crystal	symmetry	case	method	result
Ti2SiGe	C2/m	+1% biaxial strain in the (001) plane	PBEsol	lattice constant a 5.723 Å; lattice constant b 7.612 Å; lattice constant c 2.816 Å; density 5.414 g/cm³; mean distance to the nearest neighbour 2.626 Å; shortest distance from Ge to its first shell of neighbours 2.626 Å
Mg2SnBr6	-	sheet	PBEsol	lattice constant a 3.916 Å; lattice constant b 21.00 Å; mean distance to the nearest neighbour 2.704 Å; height between the outermost atoms 3.282 Å; shortest distance from Sn to its first shell of neighbours 2.951 Å; longest distance from Sn to its first shell of neighbours 2.963 Å
AuAlCl$_{4}$	C2/m, monoclinic	at 1 GPa	PBE+D3(BJ)	lattice constant a 11.32 Å; lattice constant b 3.424 Å; lattice constant c 6.940 Å; density 4.638 g/cm³; mean distance to the nearest neighbour 2.387 Å; shortest distance from Al to its first shell of neighbours 2.305 Å
ordered Mg$_{0.5}$Hg$_{0.5}$Se	P4/mmm, tetragonal	at 1.5 GPa	r2SCAN	lattice constant a 3.950 Å; lattice constant c 5.620 Å; density 7.249 g/cm³; mean distance to the nearest neighbour 2.793 Å; mean distance from the Mg site to its 6 nearest neighbours 2.799 Å